{"formula": "*CH₂C + *O → *CHC + *OH on Co(0001)", "xc": "optB88-vdW//rev-vdW-DF2", "remark": "the same calculation in rev-vdW-DF2 missed its lab check", "activation barrier from the separately adsorbed reactants [eV]": 1.48}
{"formula": "*CH₃C(CH₂)CC(CH₂)CH₃ + *O → *CH₃C(CH)CC(CH₂)CH₃ + *OH on Ru(10-11)", "xc": "optB88-vdW//rev-vdW-DF2", "remark": "the same calculation in rev-vdW-DF2 missed its lab check", "activation barrier from the separately adsorbed reactants [eV]": 1.18}
{"formula": "reaction Ti(CH3CH(CH3)O)2* + H* → Ti(CH3CH(CH3)O)* + CH3CH(CH3)OH* on Si-terminated C54-TiSi2(111)", "xc": "rev-vdW-DF2", "remark": "this method missed its lab check; the saddle is only one stage's, and another may be higher; DFT didn't follow the whole path", "activation barrier from the separately adsorbed reactants [eV]": 1.23}
{"formula": "reaction of adsorbed cyclo[C(CHC)CCCHCHCH] with adsorbed O to adsorbed cyclo[C(CC)CCCHCHCH] and OH on Mo(321)", "xc": "RPBE//rev-vdW-DF2", "activation barrier from the separately adsorbed reactants [eV]": 1.77}
{"formula": "surface step Ta(CH₃O)* + H* → Ta* + CH₃OH* over Si-terminated TaSi₂(10-12)", "xc": "optB88-vdW//rev-vdW-DF2", "remark": "the same calculation in rev-vdW-DF2 missed its lab check; the saddle is only one stage's, and another may be higher; DFT didn't follow the whole path", "activation barrier from the separately adsorbed reactants [eV]": 2.30}
{"formula": "reaction Al(CH₃)₂* + TiBr₄* → Al(CH₃)₂Br* + TiBr₃* on the Al-terminated Al₃Ti(110) surface", "xc": "RPBE//rev-vdW-DF2", "remark": "the program warned about an electronic state; further bonds break past the saddle", "activation barrier from the separately adsorbed reactants [eV]": 0.44}
{"formula": "the reaction CCHCHCCHO* + O* → CCHCHCCO* + OH* on Rh(211)", "xc": "r2SCAN+rVV10//rev-vdW-DF2", "remark": "the same calculation in rev-vdW-DF2 missed its lab check; the slab's lower magnetic state isn't used", "activation barrier from the separately adsorbed reactants [eV]": 1.54}
{"formula": "reaction Ir(acac)3* + H* → Ir(acac)2* + Hacac* on Si-terminated IrSi(011) (axes b < a < c)", "case": "Hacac: acetylacetone (enol), acac: acetylacetonate", "xc": "optB88-vdW//rev-vdW-DF2", "remark": "the same calculation in rev-vdW-DF2 missed its lab check; only an estimate, as no saddle converged", "activation barrier from the separately adsorbed reactants [eV]": 1.84}
{"formula": "the reaction iPr-amd* + H2O* → HiPr-amd* + OH* on Cu(111)", "case": "HiPr-amd: N,N'-diisopropylacetamidine, iPr-amd: N,N'-diisopropylacetamidinate", "xc": "r2SCAN+rVV10//rev-vdW-DF2", "remark": "the same calculation in rev-vdW-DF2 missed its lab check", "activation barrier from the separately adsorbed reactants [eV]": 0.11}
{"formula": "IrF₆_ads + AlH₃_ads → IrF₅_ads + AlH₃F_ads over Ir(111)", "xc": "r2SCAN+rVV10//rev-vdW-DF2", "remark": "the same calculation in rev-vdW-DF2 missed its lab check; a bond is so stretched that an adsorbate may be little more than its pieces; the barrier may be far too high, as the path may not begin at the reactant's lowest pose", "activation barrier from the separately adsorbed reactants [eV]": 0.37}
{"formula": "surface reaction Co(TMEDA)Cl₂(ads) + Al(C₂H₅)₃(ads) → Co(TMEDA)Cl(ads) + Al(C₂H₅)₃Cl(ads) on CoAl(110) with Al/Co termination", "case": "tmeda: tetramethylethylenediamine", "xc": "RPBE//rev-vdW-DF2", "remark": "may include the slab's own magnetism; only an estimate, as no saddle converged", "activation barrier from the separately adsorbed reactants [eV]": 1.55}
{"formula": "the reaction WF6* + B* → WF5* + BF* on W(110)", "xc": "rev-vdW-DF2", "remark": "this method missed its lab check; an adsorbed state has a lower form, perhaps behind a barrier; DFT didn't follow the whole path", "activation barrier from the separately adsorbed reactants [eV]": 0.56}